Compound  Symmetry  Case  Theory  Result
orthorhombic Nb4CsBr11  #51  Te_Br, on the 4j site with fractional coordinates 0.09, 0.5, 0.22  r2SCAN+rVV10 with HSE06 band edges  zero-phonon line energy E_ZPL for capture of a hole by the defect with charge -1 0.92 eV; relaxation energy E_rel (hole capture, initial charge -1) 0.28 eV; average phonon energy for hole capture in charge state -1 20 meV; lower-bound estimate of the Huang–Rhys parameter S for hole trapping in charge state -1 14.0; classical hole capture barrier (q = -1) 0.37 eV; emission maximum assuming radiative hole capture by a center of charge -1 0.64 eV
(110) monoclinic ordered BeSiAs1.5P0.5 surface  #5  a half-occupied layer of As termination above Be, As and Si, from the bulk band edges  r²SCAN  electron affinity 3.61 eV
(001) triclinic SrCo2As2O8 surface  #2  Sr termination above 2 O  r2SCAN+U  surface energy σ 0.74 J/m²
Ca0.333Sr0.667Ta2O6  #62  random solid solution  r²SCAN  mean separation between nearest-neighbor strontium and oxygen atoms 2.58 Å; mean separation between nearest-neighbor calcium and oxygen atoms 2.52 Å